Computed values

[HSE06] Y4ZnGa3 (Pmm2), Li substituting for Ga (site 3 of 3), 1 in 12: substitution energy = 2.04 eV